Simulation summary

- CaRhP (space group P6₃/mmc): revTPSS (remark: doubtful: it includes the strain energy of another functional's geometry) ΔHf -0.88 eV per atom